Computed values

compound  symmetry  system  theory  remark  defect formation enthalpy ΔHf [eV]
hafnium iridium boride (HfIr3B4)  P63/m  neutral boron on the iridium site (B(Ir)), 32-atom cell, from the pure elements  r2SCAN  -  2.8
strontium calcium gold silicide (SrCaAuSi3)  Fmmm  neutral vacancy on the calcium sublattice (V(Ca)), 24-atom cell, from the pure elements  PET-OMat-S (machine-learned potential)  -  2.6
iron germanide (Fe11Ge5)  Pm-3m  neutral iron on the germanium site (Fe(Ge)) (site 2 of 3), 32-atom cell, Ge-rich  PBEsol  -  1.0
intermetallic Ca5In2  C2/c  neutral vacancy on the calcium sublattice (V(Ca)) (13-fold site), 28-atom cell, In-rich  PBEsol  -  1.3
LaRu2GeP  I4mm  neutral germanium on the ruthenium site (Ge(Ru)), 25-atom cell, from the pure elements  r²SCAN+SOC  -  3.0
intermetallic Mo2CoNi  P4/mmm  neutral vacancy on the nickel sublattice (V(Ni)), 32-atom cell, from the pure elements  PET-OMat-S (machine-learned potential)  -  2.4
niobium rhodium indium antimonide (Nb2Rh2InSb)  I-42d  neutral vacancy on the niobium sublattice (V(Nb)), 24-atom cell, from the pure elements  HSE06  doubtful: it includes the strain energy of another functional's geometry  3.8
scandium iodide (Sc2I3)  C2/m  neutral vacancy on the scandium sublattice (V(Sc)) (4-fold site), 30-atom cell, Sc-rich  r²SCAN+D3(BJ)-ATM  -  2.4
ScVPd14  P4/mmm  neutral Pd vacancy (site 4 of 5), 32-atom cell, from the pure elements  PBEsol  -  1.6
BaSrNCl  R3m  neutral vacancy on the barium sublattice (V(Ba)), 28-atom cell, from the pure elements  PBEsol  -  4.0
intermetallic Pu3Al  P4mm  neutral vacancy on the plutonium sublattice (V(Pu)) (4-fold site), 32-atom cell, Al-rich  PBEsol  -  1.5
intermetallic TiCo7  Fm-3m  neutral vacancy on the cobalt sublattice (V(Co)) (next to 12 Co), 32-atom cell, Ti-rich  PET-OMat-S (machine-learned potential)  -  2.2
Fr3Cu3As2  R-3m  neutral As vacancy, 32-atom cell, from the pure elements  HSE06  doubtful: it includes the strain energy of another functional's geometry  3.1
Zr4BN3  Pm-3m  neutral N vacancy, 32-atom cell, from the pure elements  vdW-DF3-opt2  doubtful: it includes the strain energy of another functional's geometry  3.8
intermetallic Ta2Nb3Ru5  P2/m  neutral vacancy on the tantalum sublattice (V(Ta)), 30-atom cell, from the pure elements  HSE06  doubtful: it includes the strain energy of another functional's geometry  4.1
LaAlGe  P63/mmc  neutral La vacancy (site 2 of 2), 48-atom cell, from the pure elements  PBEsol  -  3.3
tetragonal Heusler FeRh2Sn  -  neutral vacancy on the iron sublattice (V(Fe)), 32-atom cell, from the pure elements  r2SCAN  -  0.7
PtSTe  C2/m  neutral sulfur on the tellurium site (S(Te)), 36-atom cell, from the pure elements  HSE06  doubtful: it includes the strain energy of another functional's geometry  0.2
intermetallic Nb2V3Fe  P63/mmc  neutral iron on the niobium site (Fe(Nb)), 36-atom cell, from the pure elements  PET-OMat-S (machine-learned potential)  -  1.3
intermetallic ScPt2Zn3  P6/mmm  neutral zinc on the platinum site (Zn(Pt)), 36-atom cell, from the pure elements  HSE06  doubtful: it includes the strain energy of another functional's geometry  1.1
cadmium mercury telluride (CdHg6Te7)  Cm  neutral vacancy on the tellurium sublattice (V(Te)) (site 7 of 7), 42-atom cell, from the pure elements  MS0  doubtful: it includes the strain energy of another functional's geometry  1.7
La3Si2N3O4  I-4m2  neutral copper in an interstitial position (Cu(i)), 60-atom cell, from the pure elements  r2SCAN  -  5.4
Ga2SeS  Cm  neutral Ga vacancy (site 6 of 6), 36-atom cell, from the pure elements  r²SCAN+D3(BJ)  -  2.8
cesium palladium hydride (Cs3PdH5)  P4/mbm  neutral vacancy on the hydrogen sublattice (V(H)) (6-fold site), 36-atom cell, from the pure elements  HSE06  doubtful: it includes the strain energy of another functional's geometry  1.0